DFT results

Formula & Symmetry & Case & Functional & Result \\
\hline
MnCo$_2$Ga$_8$ & P4/mmm & - & r²SCAN & density ρ 6.83 g cm⁻³; formation energy ΔE$_{cp}$ relative to the most competing phases 153 meV/atom; atomisation energy per atom 3.25 eV atom⁻¹; density of states at the Fermi level 0.43 per eV per atom \\
LiSnSbSe$_3$ & P3m1 & - & r2SCAN+rVV10 & bulk modulus K 44 GPa \\
Ho2CdSb4 & P-4m2 & - & r2SCAN+rVV10 & density ρ 8.08 g cm⁻³; formation energy ΔE$_{cp}$ relative to the most competing phases 52 meV/atom; density of states at the Fermi level 0.30 per eV per atom \\
UIr$_3$ & Pm$\bar{3}$m & - & r²SCAN & current spin polarization P (majority minus minority) -10 %; smallest principal plasma frequency 4.48 eV; largest plasma energy ħω_p along any direction 4.48 eV; resistivity–MFP product 10.1 10⁻¹⁶ Ω m²; ρλ along the best axis 10.1 10⁻¹⁶ Ω m²; ρ$_{0λ}$ along the worst transport axis 10.1 10⁻¹⁶ Ω m² \\
Nb$_{10}$C$_7$ & C2/m & - & r²SCAN & elongation of the Wulff polyhedron 1.06; equilibrium morphology flatness 1; percentage of total facet area from the dominant form in the equilibrium morphology 55 %; Wulff-averaged surface energy 2.20 J/m2; E$_{form}$ (5 nm NP) -0.361 eV atom⁻¹; Wulff shape sphericity Ψ 0.85 \\
1T-TiTe$_2$ & - & - & optB88-vdW & net spin moment 0.00 μ_B/atom \\
Sc$_2$Ti$_2$O$_7$ & C2/m & - & r²SCAN & elastic shear modulus 52 GPa; modulus of elasticity 139 GPa \\
InIr$_2$O$_6$ & P2$_1$/m & Mn at an interstitial site ($\mathrm{Mn_{i}}$) & r²SCAN & V(host + one Mn atom) − V(host) 16.2 Å3; difference in total cell magnetic moment (with minus without one interstitial Mn atom) 2.91 μB \\